DFT results

Formula, Space group, Method, Result
orthorhombic LaZn₁₀Al₂, No. 69, r²SCAN, volume 16 Å^3/atom
ZnPaMo2O8, I-4, r2SCAN+U shifted to the HSE06 gap, refractive index in the long-wavelength limit 2.55; optical dielectric constant 6.48; refractive index at a wavelength of 589 nm 2.68; static electronic birefringence 0.007; birefringence at a wavelength of 589 nm 0.061; direct-transition absorption onset at α = 1 × 10⁴ cm⁻¹ 1.69 eV
Zr8Fe2Ni, C2/m, r²SCAN, total magnetic moment per atom 0.0 Bohr magnetons per atom
monoclinic MnAuCl₄, No. 15, r2SCAN+U+rVV10 shifted to the HSE06 gap, 589 nm refractive index along an indicatrix axis inclined at 42° to a 1.10; refractive index n along [010] at λ = 589 nm 1.00; refractive index at 47° from [001] at a wavelength of 589 nm 2.23
LaAuAl5, P4/mmm, r²SCAN, B0 80 GPa
monoclinic Ti₂CoRhBi₂, No. 6, r²SCAN, total magnetic moment per atom 0.0 Bohr magnetons per atom
hexagonal Y₃Rh₉Sn₃Si₂, No. 189, r²SCAN, 4d orbital population per Y atom (occupied states) 2.0; centroid of the occupied Y 4d PDOS (EF = 0) -3.01 eV; 4d orbital population per Rh atom (occupied states) 8.4; centroid of the occupied Rh 4d PDOS (EF = 0) -2.84 eV; 5s orbital population per Sn atom (occupied states) 1.3; centroid of the occupied Sn 5s PDOS (EF = 0) -8.56 eV
cubic V₂IrAl, No. 216, r²SCAN, ΔEf -0.6 eV per atom
monoclinic PtAu(SO₄)₂, No. 12, r²SCAN, volume 15 Å^3/atom
hexagonal yttrium hexacyanocobaltate(III) (YCo(CN)₆), No. 194, r²SCAN, pressure coefficient of the band gap dE_g/dP 25.9 meV/GPa; computed band gap volume deformation potential -1.42 eV; hydrostatic bulk modulus 55.1 GPa
orthorhombic ScNiAl₃, No. 62, r²SCAN, "absorption cross section per particle volume (C_abs/V) for a small sphere immersed in water, 400 to 700 nm 14 μm²/μm³; absorption cross section per particle volume (C_abs/V) for a small sphere immersed in water, 700 to 1350 nm 5.6 μm²/μm³"
CaMgSe2, P4/mmm, r²SCAN, energy above the convex hull 71 meV atom⁻¹; E_coh 4.04 eV per atom; mass density 3.92 g/cc